## sulfur diffusing across Si³⁺–O–Pt bridge 12 (Pt on a Si⁴⁺ site, ∠Si–O–Si = 136°) in model C of the Si(110)/SiO2 interface strained by -0.1%
PET-MAD (a learned potential) results
site energy difference (final site minus initial site): -2.41 eV
migration barrier height ΔEm: 0.274 eV

## O–Si⁴⁺–O hop of C around site 6 (∠Si–O–Si = 118° and 123°) in a-SiO2 with one VO at strain ε = +0.2%
PET-MAD (a learned potential) results
site energy difference (final site minus initial site): -1.20 eV
migration barrier height ΔEm: 1.55 eV

## O hopping along Si³⁺-Si³⁺-SiH2(for O) at a Si(110)/SiO2 interface, model H (entry 10: Si-Si 2.32 Å, Si-O-Si 122°)
PET-MAD (a learned potential) results
site energy difference (final site minus initial site): 0.550 eV
migration barrier height ΔEm: 4.64 eV

## P hopping along O-Si⁴⁺-O at a Si(001)/SiO2 interface, model A (around 32: Si-O-Si 167° and 165°)
PET-MAD (a learned potential) results
site energy difference (final site minus initial site): 0.328 eV
migration barrier height ΔEm: 0.886 eV

## O–Si⁴⁺–S diffusion pathway (ending at S in place of O) for sulfur around site 31 in amorphous SiO2 (model E, Si–O–Si angles of 120° and 120°)
HSE06 (VASP, on a learned potential's structure) results
site energy difference (final site minus initial site): -0.806 eV
migration barrier height ΔEm: 1.30 eV

## O migration along the Ge–Si²⁺–CH2 pathway at the Si(111)/SiO2 interface, with Ge on the Si⁰ site and CH2 on the O site (model C, entry 45, Si–Si bond length 2.42 Å, Si–O–Si angle 139°)
r2SCAN (VASP, relaxed) results
site energy difference (final site minus initial site): 1.37 eV
migration barrier height ΔEm: 4.13 eV

## Ga hop at Si(110)/SiO2 (interface model A, ε = -1.2%, q = +1, path Sn→O→Si⁴⁺, Sn in place of Si³⁺, across site 1, θ(Si-O-Si) = 125°)
PET-MAD (a learned potential) results
site energy difference (final site minus initial site): 1.47 eV
migration barrier height ΔEm: 2.08 eV

## B migration along the Si⁰-Si³⁺-O path at a rough Si(001)/SiO2 interface under +0.4% strain (entry 1, Si-Si bond length 2.35 Å, Si-O-Si angle 115°)
PET-MAD (a learned potential) results
site energy difference (final site minus initial site): 0.609 eV
migration barrier height ΔEm: 1.49 eV

## oxygen diffusion via O–Si⁴⁺–O around site 126 of amorphous SiO2 model A (Si–O–Si bond angles of 156° and 156°)
PET-MAD (a learned potential) results
site energy difference (final site minus initial site): 0.697 eV
migration barrier height ΔEm: 1.03 eV

## N hopping along Si²⁺-B(for O)-Si⁴⁺ at a Si(001)/SiO2 interface, model B (across 26: Si-O-Si 153°) at +4.0% strain
HSE06 (CP2K, on relaxed structures) results
site energy difference (final site minus initial site): -0.259 eV
migration barrier height ΔEm: 2.26 eV

## N migration along the Si⁰-Si³⁺-O path at the Si(001)/SiO2 interface under +0.4% strain (model B, entry 5, Si-Si bond length 2.34 Å, Si-O-Si bond angle 137°)
PET-MAD (a learned potential) results
site energy difference (final site minus initial site): 6.27 eV
migration barrier height ΔEm: 6.41 eV

## Ge hopping along Si¹⁺-Si¹⁺-O at a Si(110)/SiO2 interface, model D (entry 51: Si-Si 2.46 Å, Si-O-Si 149°)
PET-MAD (a learned potential) results
site energy difference (final site minus initial site): -0.283 eV
migration barrier height ΔEm: 0.759 eV

## Ga hopping along Ge(for Si³⁺)-O-Si⁴⁺ at a Si(110)/SiO2 interface, model A (across 1: Si-O-Si 125°) at -1.2% strain with charge +1
r2SCAN (VASP, relaxed, arrangements: 3, spin orbit: False, test path: True) results
site energy difference (final site minus initial site): 1.14 eV
migration barrier height ΔEm: 1.62 eV

## (NH)_O→Si⁴⁺→O hop of Si at the Si(001)–SiO2 interface (model A, around no. 28, θ(Si–O–Si) = 148°, 148°)
r2SCAN (VASP, relaxed, arrangements: 3, test path: True) results
site energy difference (final site minus initial site): -0.639 eV
migration barrier height ΔEm: 0.69 eV

## Ge migration along Si⁴⁺-N-Si⁴⁺ (N substituting for O) in amorphous SiO2 (model G, across site 21, Si-O-Si angle 130°)
r2SCAN (CP2K, relaxed) results
site energy difference (final site minus initial site): -2.04 eV
migration barrier height ΔEm: 0.16 eV

## O migration along the Pb–Si²⁺–CH2 pathway at the Si(111)/SiO2 interface, with Pb on the Si⁰ site and CH2 on the O site (model C, entry 45, Si–Si bond length 2.42 Å, Si–O–Si angle 139°)
HSE06 results
site energy difference (final site minus initial site): 1.01 eV
migration barrier height ΔEm: 3.82 eV

## (NH)_O→Si⁴⁺→(SiH2)_O hop of O at the Si(001)–SiO2 interface (model B, around no. 23, θ(Si–O–Si) = 151°, 169°)
r2SCAN (VASP, on a learned potential's structure) results
site energy difference (final site minus initial site): -4.15 eV
migration barrier height ΔEm: 0.986 eV

## O hopping along Ge(for Si⁰)-Si²⁺-BH(for O) at a Si(001)/SiO2 interface, model A (entry 20: Si-Si 2.36 Å, Si-O-Si 139°) with charge +1
PET-MAD (a learned potential) results
site energy difference (final site minus initial site): -1.50 eV
migration barrier height ΔEm: 1.10 eV

## Ge diffusion step in oxygen-deficient amorphous SiO2 (one O vacancy, pathway Si3+–C–O, one Si3+ replaced by C, entry 6, r(Si–Si) = 2.32 Å, θ(Si–O–Si) = 155°) at strain ε = -1.0%
PET-MAD (a learned potential) results
site energy difference (final site minus initial site): -2.80 eV
migration barrier height ΔEm: 0 eV

## Se migration along Si⁴⁺–N–Si⁴⁺ (N on the O site) in a-SiO2 (model B, across 2, ∠Si–O–Si = 117°)
PET-MAD (a learned potential) results
site energy difference (final site minus initial site): -0.0357 eV
migration barrier height ΔEm: 0.174 eV

## F migration along the Si⁰-Si³⁺-O path at the Si(111)/SiO2 interface in charge state -1 (model A, entry 45, Si-Si bond length 2.36 Å, Si-O-Si bond angle 141°)
PET-MAD (a learned potential) results
site energy difference (final site minus initial site): -0.195 eV
migration barrier height ΔEm: 1.48 eV

## selenium jump along Si(IV)-O-Si(IV) in -2.1%-strained amorphous SiO2 (model B, across bridge 16, Si-O-Si bond angle of 130°)
r2SCAN (VASP, on a learned potential's structure) results
site energy difference (final site minus initial site): 0.0629 eV
migration barrier height ΔEm: 1.01 eV

## carbon jump from one O-site NH to another via Si⁴⁺, around site 4 (Si-O-Si bond angles 126° and 162°) in model A of the Si(001)/SiO2 interface strained by -2.5%
PET-MAD (a learned potential) results
site energy difference (final site minus initial site): -0.306 eV
migration barrier height ΔEm: 3.48 eV

## Zn migration path Si(0)-Si(+2)-O at the SiO2-on-Si(001) interface (model A, entry 10, Si-Si spacing 2.37 Å, Si-O-Si angle 138 deg)
PET-MAD (a learned potential) results
site energy difference (final site minus initial site): 0.491 eV
migration barrier height ΔEm: 1.06 eV

## model B of the Si(001)–SiO2 interface at a strain of -3.0% with one silicon atom moving along the O–Si⁴⁺–O unit around site 1 (Si–O–Si = 123° and 150°)
PET-MAD (a learned potential) results
site energy difference (final site minus initial site): -0.924 eV
migration barrier height ΔEm: 0.501 eV

## Be jump along Si(0)-Si(2+)-O in SiO2/Si(001) interface model A (entry 20, Si-Si bond length 2.36 Å, Si-O-Si bond angle 139°) with an applied strain of +8.0% and a net charge of +1
HSE06 (VASP, on a learned potential's structure) results
site energy difference (final site minus initial site): -0.744 eV
migration barrier height ΔEm: 1.61 eV

## B hopping along Ge(for Si⁰)-Si³⁺-O at a Si(110)/SiO2 interface, model E (entry 1: Si-Si 2.34 Å, Si-O-Si 115°) with charge +1
PET-MAD (a learned potential) results
site energy difference (final site minus initial site): 0.294 eV
migration barrier height ΔEm: 0.757 eV

## S hopping along Si³⁺-Se(for O)-Ge(for Si⁴⁺) at a Si(111)/SiO2 interface, model A (across 20: Si-O-Si 140°)
PET-MAD (a learned potential) results
site energy difference (final site minus initial site): 1.17 eV
migration barrier height ΔEm: 1.42 eV

## Pd migration along the Si⁰-Si³⁺-O path at the Si(111)/SiO2 interface in charge state -1 (model A, entry 45, Si-Si bond length 2.36 Å, Si-O-Si bond angle 141°)
PET-MAD (a learned potential) results
site energy difference (final site minus initial site): 3.16 eV
migration barrier height ΔEm: 3.22 eV

## Si hopping along Ge(for Si³⁺)-O-Si³⁺ at a Si(110)/SiO2 interface, model D (across 14: Si-O-Si 139°) at -3.0% strain
PET-MAD (a learned potential) results
site energy difference (final site minus initial site): 5.10 eV
migration barrier height ΔEm: 5.11 eV

## S migration along the Sn(Si¹⁺ site)–Te(O site)–Sn(Si⁴⁺ site) path at the Si(111)/SiO2 interface (model C, across 30, Si–O–Si angle 144°)
PET-MAD (a learned potential) results
site energy difference (final site minus initial site): -0.0162 eV
migration barrier height ΔEm: 0.281 eV

## As hopping along Si²⁺-O-Sn(for Si²⁺) at a Si(001)/SiO2 interface, model B (across 7: Si-O-Si 137°)
PET-MAD (a learned potential) results
site energy difference (final site minus initial site): -0.856 eV
migration barrier height ΔEm: 0.0371 eV